Q: What does r2SCAN give for a hafnium–oxygen divacancy in monoclinic hafnium oxide (P2$_{1}$/c) (oxygen site having 3 hafnium neighbours, mean distance 2.08 Å, excess of spin-up over spin-down worth 0 μB at charge 0 and 1 μB at charge -1, charge 0 relaxed to a metastable form) (remark: one charge is never the lowest (negative U); this method missed its lab check)?
A: The transition level above valence band (0/-1) is 0.92 eV and the transition level below conduction band (0/-1) is 3.66 eV.

Task: estimate the HSE06 result for a complex of a magnesium dopant on a silicon site and a carbon interstitial in 4H-silicon carbide (at a cubic (k) Si lattice site, total spin moment 0 μB in the 0 charge state and 1 μB in the -1 charge state).
Answer: transition level above valence band (0/-1) 1.88 eV and transition level below conduction band (0/-1) 1.26 eV

Task: estimate the HSEsol result for a complex of an aluminum dopant on a silicon site and a boron dopant on a silicon site in hafnon (hafnium silicate) (lowest-energy structure taken separately for each charge) (remark: the pair may not be bound; not checked against measurements).
Answer: transition level above valence band (-1/-2) 1.40 eV, pressure coefficient of the transition level's height above the valence band (-1/-2) 0 meV/GPa and pressure coefficient of the transition level's depth below the conduction band (-1/-2) 22 meV/GPa

Task: estimate the dielectric-dependent range-separated hybrid r²SCAN result for OH on Se's site in free-standing monolayer WSe2 (2H) under 2% biaxial compression (remark: such values missed their lab check).
Answer: transition level above valence band (+1/0) 1.65 eV, transition level below conduction band (+1/0) 1.02 eV, transition level relative to the vacuum level (+1/0) -4.05 eV, transition level above valence band (0/-1) 2.19 eV, transition level below conduction band (0/-1) 0.48 eV and transition level relative to the vacuum level (0/-1) -3.51 eV

Q: What does HISS give for a tin dopant on a zinc site in zinc telluride (ZnTe) (F$\bar{4}$3m) (total spin moment of 1 μB in the +1 charge state and 0 μB in the 0 charge state) (remark: this method missed its lab check)?
A: The transition level above valence band (+1/0) is 1.23 eV and the transition level below conduction band (+1/0) is 1.40 eV.

Q: What does r²SCAN with HSE06 band edges give for Ta on Al's site in Ga3AlP4 (P-43m) (an ordered alloy) (remark: spin-orbit coupling matters here, and is left out; less sure for a partly filled d or f shell)?
A: The transition level above valence band (+2/+1) is 0.48 eV, the transition level below conduction band (+2/+1) is 1.80 eV, the transition level above valence band (+1/0) is 0.95 eV and the transition level below conduction band (+1/0) is 1.33 eV.

Q: What does HISS give for a mercury dopant on an aluminum site in α-alumina (R$\bar{3}$c) (total spin moment of 1 μB in the +2 charge state and 2 μB in the +1 charge state) (remark: this method missed its lab check)?
A: The transition level above valence band (+2/+1) is 0.69 eV and the transition level below conduction band (+2/+1) is 8.76 eV.

Task: estimate the r²SCAN with HSE06 band edges result for a rhenium dopant on a scandium site in C-type scandium oxide (Wyckoff 8a site, 6-fold coordinated by O, mean neighbour distance 2.12 Å) (remark: spin-orbit coupling matters here, and is left out; less sure for a partly filled d or f shell; the host's gap may be too narrow).
Answer: transition level above valence band (+3/+2) 1.73 eV, transition level below conduction band (+3/+2) 3.97 eV, transition level above valence band (+2/+1) 2.23 eV, transition level below conduction band (+2/+1) 3.46 eV, transition level above valence band (+1/0) 4.23 eV and transition level below conduction band (+1/0) 1.46 eV

Q: What does HSE06 give for a complex of a scandium dopant on a hafnium site and a tantalum dopant on a hafnium site in HZO (HfZrO$_{4}$) (Pc) (ordered alloy, lowest-energy configuration for each charge state) (remark: not checked against measurements)?
A: The transition level above valence band (0/-1) is 4.84 eV, the pressure coefficient of the transition level's height above the valence band (0/-1) is 15 meV/GPa and the pressure coefficient of the transition level's depth below the conduction band (0/-1) is -4 meV/GPa.

Q: What does DD-RSH-CAM give for a platinum dopant on a germanium site in cristobalite-like germanium diselenide (I$\bar{4}$2d) (remark: spin-orbit coupling matters here, and is left out; less sure for a partly filled d or f shell)?
A: The transition level above valence band (-1/-2) is 1.92 eV, the transition level below conduction band (-1/-2) is 0.93 eV, the transition level above valence band (-2/-3) is 2.51 eV and the transition level below conduction band (-2/-3) is 0.34 eV.

Task: estimate the DD-r²SCAN result for a complex of a hafnium dopant on an indium site and a missing oxygen atom in bixbyite indium oxide (on In bonded to 6 O at 2.19 Å on average, magnetization 1 μB per cell at charge +2 and 0 μB per cell at charge +1) (remark: the pair isn't bound at some charges).
Answer: transition level above valence band (+2/+1) 2.92 eV and transition level below conduction band (+2/+1) 0.60 eV

Task: estimate the DD-RSH-CAM result for a barium dopant on an indium site in InAlP$_{2}$ (P$\bar{4}$m2) (remark: a charge may not be stable; this method missed its lab check).
Answer: transition level above valence band (+1/0) 0.66 eV, transition level below conduction band (+1/0) 1.72 eV, transition level above valence band (0/-1) 0.79 eV and transition level below conduction band (0/-1) 1.59 eV

Task: estimate the G0W0@r²SCAN + r²SCAN relaxation energies result for Sn on La's site in cubic La2O3 (Ia-3) (on the 8a site with 6 O neighbours at a mean 2.45 Å) (remark: r2SCAN misplaces the host's 4f levels; the host's gap may be too narrow; not converged with the cell's size; not checked against measurements).
Answer: transition level above valence band (+1/-1) 3.47 eV and transition level above valence band (-1/-3) 4.87 eV

Task: estimate the DD-r²SCAN result for Ge on Si's site next to a vacancy of N in β-Si3N4 (P63/m) (in its lowest form at each charge) (remark: its two charges lie on unlike sites or axes; not checked against measurements).
Answer: transition level above valence band (0/-1) 3.64 eV, pressure coefficient of the transition level's height above the valence band (0/-1) -2 meV/GPa and pressure coefficient of the transition level's depth below the conduction band (0/-1) 16 meV/GPa

Task: estimate the HSE06 result for a complex of a sulfur dopant on an oxygen site and a missing zinc atom in zincite (zinc oxide) (lowest-energy structure taken separately for each charge) (remark: not checked against measurements).
Answer: transition level above valence band (0/-2) 1.71 eV, pressure coefficient of the transition level's height above the valence band (0/-2) 10 meV/GPa and pressure coefficient of the transition level's depth below the conduction band (0/-2) 7 meV/GPa

Q: What does HISS give for a complex of a calcium dopant on a gallium site and a missing gallium atom in wurtzite gallium nitride (total magnetic moment 1 μB for q = -1 and 2 μB for q = -2, metastable configuration at q = -1) (remark: may be a broken-symmetry spin state; one charge is never the lowest (negative U); the pair isn't bound at some charges; this method missed its lab check)?
A: The transition level above valence band (-1/-2) is 2.09 eV and the transition level below conduction band (-1/-2) is 1.97 eV.